We ran LAK + Boltzmann transport with a constant mean free path on tetragonal RhSn2 (I4/mcm, No. 140) (r2SCAN-relaxed structure) (remark: the same calculation in r2SCAN missed its lab check) and found that its Hall carrier concentration nH at 295 K (from the magnitude of the mean RH) is 4.58 ×10²² cm⁻³ and its Hall mobility at 295 K divided by the mean free path in nm is 0.915 cm² V⁻¹ s⁻¹.
We ran HISS + transition-state theory with a kT/h prefactor on V_O defect in the interface region of a-SiO2 on a-InGaZnO4 (5.9 Å into the amorphous SiO2 from interface 2, total charge 0, reaction: Si-Si + H2 → Si-H + H-Si) (remark: one path at one site in one model; may include a change elsewhere in the stack; not checked against measurements) and found that its log₁₀ of the forward reaction rate (s⁻¹) including zero-point energy at 125 °C is -21.6, its log₁₀ of the forward reaction rate (s⁻¹) including zero-point energy at 400 °C is -7.3, its log10 of the backward rate constant in s⁻¹, including ZPE correction, at 125 °C is -14.4 and its log10 of the backward rate constant in s⁻¹, including ZPE correction, at 400 °C is -3.0.
When a free-standing (011) film of 8 cation layers cut from polar orthorhombic (Pca21) ZrO2 (polar axis c, with 1 H2O taken up on each face per 38 Å² cell) is calculated with one-shot HSE06 on r2SCAN+rVV10 orbitals and geometries (remark: not checked against measurements; it may have no barrier to the lower form; sensitive to the arrangement of H; only metastable; the k-mesh can miss a band edge), the bulk-referenced electron affinity (positive polarization face) is 1.07 eV and the depth of the bulk conduction band minimum below the vacuum level of the negative polar face is 2.99 eV.
When the reaction [C2H2O2]H* + RuO4 → [C2H2O2]ORuO2(OH)* at a full inhibitor layer of acetic acid (bound by AcOH + OH* → C2H3O2* + H2O; 3.4 per nm²), less one molecule per cell, on amorphous SiO2 with 4.1 OH per nm² (1.45 nm² cell, gas at 10 Pa) is calculated with transition-state theory on r2SCAN+rVV10 (remark: not checked against measurements; one patch of a glass that a learned potential made; the slab has a lower form; with estimated vibrations), the Arrhenius activation energy Ea with the adsorbed state as initial state, T = 250 °C is 1.19 eV, the log10 of the forward prefactor in s⁻¹ at 250 °C, with the adsorbed state as the initial state is 11.0, the decadic logarithm of the rate coefficient in s⁻¹ for reaction out of the adsorbed state at 250 °C is -0.4, the log10(k_rev/s⁻¹) at 250 °C is -6.9 and the log10 of the reaction probability per impingement at T = 250 °C is -11.6.
When gaseous TaCl2Br (name: bromodichlorotantalum) is calculated with B2GP-PLYP-D3(BJ)//ωB97X-D3(BJ) (remark: the singlet is spin-contaminated, so the true gap may differ much; a ground state's spin is unsure), the E(singlet) − E(triplet) is 0.00 eV.
When borosilicate glass (4 B : 15 Si) with a single Li interstitial (defect charge 0, ensemble average over cells) is calculated with r2SCAN+rVV10 on r2SCAN geometries (remark: not checked against measurements; the glass is a bond-switching model; charge or spin leaves the guest in some cells; a lower path may be missing), the barrier to diffuse 10 Å from its lowest-energy site is 1.07 eV.
We ran r2SCAN on an O atom (bonded to 1 In, 1 Ga and 1 Zn; 3.38 Å from the defect) at interstitial H (charge -1; as a hydroxyl; nearest metals Ga at 2.4 Å, Zn at 2.5 Å, Zn at 2.9 Å, Zn at 2.9 Å and Ga at 3.1 Å) in a-InGaZnO4 (cooling rate 3 K/ps) (remark: such values missed their lab check; a learned potential made the glass; metals trap two of the electrons, and in HSE06 such forms are almost never as stable as charge +1) and found that its ¹⁷O quadrupole coupling C_Q (eQV_zz/h) is 4.55 MHz and its ηQ is 0.39.
When the gas-phase reaction TiBr4 + HF → TiFBr3 + HBr is calculated with ωB97M(2)//PBE0-D3(BJ) (remark: not checked against measurements), the 298 K reaction enthalpy is -9.9 kJ/mol.
We ran ωB97M-V/SMD//B3LYP-D4 with no outer waters on the aqueous conversion of [Bi(C2H3N3)(H2O)7]³⁺ (square antiprismatic, singlet, ligand bound by 1 ring N, protonated at ring N) to [Bi(C2H3N3)(H2O)8]³⁺ (capped square antiprismatic, singlet, ligand bound by 1 ring N, protonated at ring N) (balanced by liquid water; ligand, in any protonation state: 1,2,4-triazole) (remark: not checked against measurements) and found that its standard-state Gibbs free energy change (25 °C) is 14.3 kJ/mol.
We ran RPBE-D3//r2SCAN+rVV10 on SiH3(NiPr2) adsorbate on a free graphene layer (molecular adsorbate, areal density 0.77 nm⁻²) (remark: not checked against measurements) and found that its adsorption energy E_ads (negative = exothermic) is -0.54 eV.
We ran scalar-relativistic MP2 on the Mg + Rh system (two neutral atoms in free space) (lowest-energy state found, with respect to the isolated atoms) (remark: not checked against measurements) and found that its V(r = 0.2 Å) is 9905.3 eV, its V(r = 0.25 Å) is 6075.4 eV, its V(r = 0.3 Å) is 3971.7 eV, its V(r = 0.35 Å) is 2748.6 eV, its V(r = 0.4 Å) is 1978.3 eV and its V(r = 0.45 Å) is 1431.0 eV.
We ran harmonic transition-state theory on RPBE//rev-vdW-DF2 on the reaction WO2Cl2* + SiI3* → WO2Cl* + SiClI3* on Si-terminated tetragonal WSi2(112) (remark: an adsorbate has partly split; only an estimate, as no saddle converged; further bonds break past the saddle) and found that its log10 kb (s⁻¹ per site, unit coverages) at 300 °C is 1.4.
When the gas-phase dissociative ionization e⁻ + NO3 → NO2⁺ + O + 2 e⁻ (parent molecule: the neutral radical of the nitrato ligand) is calculated with ωB97M-V//ωB97X-D3(BJ) (remark: not checked against measurements), the thermodynamic threshold energy at 0 K is 11.71 eV.
When gaseous C4F10 (name: decafluorobutane) is calculated with ωB97M-V//ωB97X-D3(BJ) (remark: not checked against measurements), the adiabatic electron affinity (anion strongly elongated) is 0.03 eV and the VDE (pronounced bond lengthening in the anion) is 3.13 eV.
When vacancy-compensated Mn-doped Hf0.5Zr0.5O2 (monoclinic, P21/c) with 9.38% Mn on cation sites and 4.69% vacancies on O sites (zero external stress, random alloy modelled by one Zr15Hf14Mn3O61 SQS) is calculated with LDA (remark: not checked against measurements), the mean optical dielectric constant is 5.23.
When a molybdenum atom occupying a gallium lattice site in monoclinic GaAl7N8 (Cm, No. 8) (ordered phase of the alloy, optimal growth conditions for incorporation, chemical potentials of -0.16 eV (Mo) and -0.27 eV (Ga) relative to their elemental references) is calculated with r2SCAN with HSE06 band edges (remark: not checked against measurements), the formation energy at the VBM for charge state +2 is -1.88 eV, the formation energy at the VBM for charge state +1 is -0.14 eV, the formation energy at the VBM for charge state 0 is 3.76 eV, the formation energy at the VBM for charge state -1 is 8.08 eV, the formation energy at the VBM for charge state -2 is 13.18 eV and the formation energy for EF in the middle of the band gap is 2.47 eV.
We ran RPBE//rev-vdW-DF2 on the formation of CH4* and Al* from Al(CH3)* and H* on Mo(110) (remark: this method puts whole depositions too far uphill) and found that its reaction energy with each species adsorbed separately is 0.66 eV.
We ran CCSD(T)//PBE0-D3(BJ) on the gas-phase reaction WEtF5 → WF5 + Et and found that its bond-breaking enthalpy at 298 K is 194.8 kJ/mol.
We ran r2SCAN on a freestanding 0.71-nm-thick (110)-oriented thin film of cubic aluminum (Fm-3m, No. 225) (conduction along [001] at 300 K, 5 atomic planes thick) (remark: not checked against measurements) and found that its ballistic conductance per unit width is 9.44 G₀/nm, its Sharvin conductance per unit cross section GSh/A is 1.04 ×10¹⁵ S/m², its ratio of ballistic conductance per cross-sectional area to that of the bulk is 0.703 and its conductivity normalised by its bulk value at the same constant τ is 0.646.
We ran PBEsol on Cu-site Ti impurity at the edge dislocation (b = 1/2⟨110⟩) in cubic copper (Fm-3m, No. 225) (b = 1/2⟨110⟩, line direction ⟨112⟩, slip plane (111), defect spacing of 8.7 Å along the line) (remark: the same calculation in r2SCAN missed its lab check) and found that its segregation energy to the dislocation, sign chosen so that positive means attraction is 0.23 eV.
We ran r2SCAN on r2SCAN+rVV10 geometries on one Kr atom in BPSG (Si28B6P4O75 model, Si:B:P = 14:3:2) (bottleneck of one cell, ring = 5 Si + 2 P + 7 O, d(bottleneck center–nearest atom) = 0.89 Å in the unperturbed host, guest–host d_min = 2.79 Å for Kr···O) (remark: not checked against measurements; the glass is a bond-switching model; bonds of the glass change; counted from a lower form of the glass) and found that its percolation barrier for permeation through the glass, measured from the free gas is 1.41 eV and its bottleneck energy of the easiest diffusion path through the glass, relative to the most stable site is 1.39 eV.
When gaseous Ta(SH)4⁻ (singlet, anion of: tetrakis(sulfanyl)tantalum) is calculated with ωB97M-V//ωB97X-D3(BJ) (remark: a ground state's spin is unsure; spin-contaminated), the singlet–triplet electronic energy gap (ET − ES) is 0.04 eV.
When Pb-doped polar orthorhombic ZrO2 (Pca2₁) with Pb on 6.25% of cation sites and charge-compensating vacancies on 3.12% of O sites (zero external stress, random alloy modelled by one Zr30Pb2O62 SQS) is calculated with HSE06 (remark: not checked against measurements), the mean optical dielectric constant is 4.77.
We ran r2SCAN on a Zn atom (bonded to 4 O; 3.95 Å from the defect) at an O vacancy (charge +2; the missing O was bonded to 3 In and 1 Zn; nearest metals In at 2.1 Å, In at 2.2 Å, Zn at 2.4 Å, In at 2.8 Å and Zn at 3.5 Å) in a-InGaZnO (In:Ga:Zn = 1:1:2) (remark: such values missed their lab check; a learned potential made the glass; includes a lasting rearrangement of the glass) and found that its ⁶⁷Zn quadrupole coupling constant (C_Q) is 18.8 MHz and its ηQ is 0.76.
When a silicon interstitial in cubic trinickel silicide (Pm-3m, No. 221) is calculated with PBEsol + transition-state theory with r2SCAN vibrations (remark: the same calculation in r2SCAN missed its lab check on diffusion in compounds; its lowest form is Si on Ni's site plus Ni interstitial), the base-10 logarithm of the defect diffusivity in cm²/s at 300 °C is -6.8.
We ran r2SCAN ΔSCF on r2SCAN+rVV10 geometries on an F atom (bonded to W; F-W 1.82 Å; one of 2 alike) of intact adsorbed WF6 on bare AlN(10-10) (coverage 1.08 per nm²) (remark: not checked against measurements; partly dissociated, with a bond stretched by over 18%; at best metastable, as a reacted form is lower; less sure, as electrons probably drifted into a level that the hole pulls down) and found that its F 1s XPS chemical shift referenced to the F atom bonded to W in the free WF6 molecule is -2.36 eV and its final-state contribution to the F 1s core-level shift relative to F bonded to W in gas-phase WF6 is -1.80 eV.
We ran optB88-vdW//rev-vdW-DF2 on CH3N(CH2)CH3 adsorbed on the (110) facet of Al3Ti with Al as the terminating layer (remark: the same calculation in rev-vdW-DF2 missed its lab check) and found that its E_form (ref. CH4(g), NH3(g), H2(g)) is 1.93 eV.
When orthorhombic rhodium(III) oxide (Pbcn, No. 60) is calculated with r2SCAN+rVV10//rev-vdW-DF2 (remark: not checked against measurements), the E_form is -0.95 eV per atom. When Rh2O3 (phase not stated) is measured, the formation enthalpy is -91.5 kcal/mol, or -0.794 eV/atom (298 K).
We ran HSE06 ΔSCF on a Si atom (bonded to 4 Si at 2.35 to 2.42 Å; 1.3 Å from the defect's centre; 0.5 Å into the Si from the interface) at an O vacancy (charge 0; 0.6 Å into the amorphous SiO2 from the interface) in a stack of SiO2-covered Si(110) (remark: atoms' shifts narrowly missed their lab check; one small model of the interface; the frozen core made Si's shifts 12% too large in test molecules) and found that its Si 2p core-level shift relative to the mean binding energy inside defect-free Si is 0.05 eV.
We ran PBE0-D3(BJ)//ωB97X-D3(BJ) on the gas-phase dissociative electron attachment e⁻ + RuCp(allyl)(CO) → RuCp(CO)⁻ + allyl (remark: not checked against measurements) and found that its thermodynamic threshold energy at 0 K is 2.33 eV.
We ran DD-RSH-CAM on a fluorine atom occupying a selenium lattice site in triclinic Ge4Se3S (P-1, No. 2) (ordered alloy, Wyckoff position 2i, coordinated by 3 Ge at an average distance of 2.57 Å) (remark: this method missed its lab check) and found that its ε(+1/−1) − Ev is 0.93 eV and its Ec − ε(+1/−1) is 0.49 eV.
We ran r2SCAN+rVV10 on the band of the bend of SeH bonded to Si (one mode per cell) at the reacting site after the step H2Se(g) → SeH* + H* (at the two atoms of one dimer (bare Si and bare Si)) on otherwise Cl-covered Si(001)-2×1 (2.4 nm² cell) (remark: not checked against measurements; this method's intensities are noisy on Si and Ge, and weak ones by twofold or more; the product may have lower forms) and found that its IR intensity per cell from the dynamic dipole normal to the surface is 0.0 km/mol.